DFT results

compound; symmetry; case; method; remark; electron effective mass m* [m_e]
NaNCO; R3m; -2.4% equibiaxial strain in (0001); DFT-LDA; -; 0.60
Pb4CdS2Te3; Cm; P = 2 GPa; GGA-PBEsol; doubtful: the gap is so narrow that the bands may be inverted; 0.19
Mg2HgZnTe4; Cm; -; MGGAC; -; 0.22
Ga2Si2S5O; Cm; -; mTASK; -; 0.54
Sn5S2SeTe2; I4mm; -; r2SCAN meta-GGA; doubtful: the gap is so narrow that the bands may be inverted; 0.16
Cu2GaAlS4; I-4; -1.5% uniaxial strain along [110]; GGA-PBEsol; -; 0.18
C3H5AuClN; P21/m; -; HSE06+D3; doubtful; 2.21
HfSnS4; P-3m1; in the HfTiS4 lattice; TASK; -; 0.59